Computed values

Within r²SCAN+U+rVV10, trigonal Br2 Fe2 I6 Ni1 [P-3] is found to have a mean Bader basin volume (Ni) of 12.8 Å³, a mean Bader basin volume (Fe) of 13.9 Å³, a mean Bader basin volume (I) of 43.2 Å³ and a mean Bader basin volume (Br) of 41.2 Å³. monoclinic sodium bromite (NaBrO2) [P21/c] was studied in r²SCAN, where its gap slope with pressure equals -62.5 meV/GPa, its theoretical gap slope with log volume equals 1.23 eV, its theoretical least direct gap slope with log volume equals 0.45 eV and its hydrostatic bulk modulus equals 19.6 GPa. antiperovskite Ti3TlC was studied in r²SCAN, where its electrons per atom (filled shells, C 2p) equals 3.4 and its band centre from the Fermi level (filled shells, C 2p) equals -3.79 eV. Within r²SCAN, Ni9Zn2Ga [P4/mmm] is found to have a shear modulus of 80.9 GPa, a Young's modulus of 213 GPa, a Poisson ratio of 0.32, a density of 9.13 g/cm³, a hydrostatic bulk modulus of 196 GPa and a universal anisotropy index of 1.7. BaSrCuAl [R3m] was studied in r²SCAN+rVV10, where its permittivity at 633 nm (ε1) equals -9.1 and its permittivity at 633 nm (ε2) equals 7.9. tetragonal Pd4 Rh1 Y5 [P4/mmm] was studied in r²SCAN, where its mean Bader charge (Y) equals 1.64 e, its mean Bader charge (Rh) equals -1.75 e and its mean Bader charge (Pd) equals -1.62 e. Within r²SCAN+U, trigonal Ba3 Fe2 Mn1 O8 [P-3m1] is found to have a hole mass (in the ab plane) of 4.7 m_e and a hole mass (along c) of 6.3 m_e. Within r²SCAN, tetragonal Ag2 Au1 Zn1 [P4/mmm] is found to have a states at Fermi level with spin-orbit coupling of 0.28 per eV per atom. Within r²SCAN, Y2Pt3 [C2/m] is found to have an absorption of a small sphere in water (400 to 700 nm) of 14 μm²/μm³ and an absorption of a small sphere in water (700 to 1350 nm) of 6.6 μm²/μm³. Within r²SCAN, cubic Bi1 La1 Ni1 [F-43m] is found to have a theoretical band gap of 0.50 eV. GaSbTe2 [R-3m] was studied in r²SCAN+rVV10, where its mean Bader basin volume (Ga) equals 20.1 Å³, its mean Bader basin volume (Sb) equals 26.3 Å³ and its mean Bader basin volume (Te) equals 34.4 Å³. orthorhombic Mn1 Ru5 Ti6 [Immm] was studied in r²SCAN, where its nearest neighbours (Ti–Mn) equals 2.60 Å and its nearest neighbours (Ti–Ru) equals 2.62 Å. Within r²SCAN shifted to the HSE06 gap, rhombohedral F6 Ge1 Hg1 [R-3] is found to have an onset of direct absorption at 1 per μm of 5.65 eV, a theoretical onset above band gap of 0.74 eV, an onset of direct absorption at 10 per μm of 6.32 eV, a direct absorption at 589 nm of 0.00 per μm and an efficiency of an ideal solar cell 0.5 μm thick by direct absorption of 0.0 %. Sc2Mn3Co [Cmcm] was studied in r²SCAN, where its states at the Fermi level equals 0.65 per eV per atom. TiVI6 [P-31m] was studied in r²SCAN+U+rVV10, where its mean Bader basin volume (Ti) equals 10.4 Å³, its mean Bader basin volume (V) equals 12.4 Å³ and its mean Bader basin volume (I) equals 44.2 Å³. monoclinic Ni1 S4 Zr2 [Cm] was studied in r²SCAN, where its volume equals 19.4 Å³ per atom.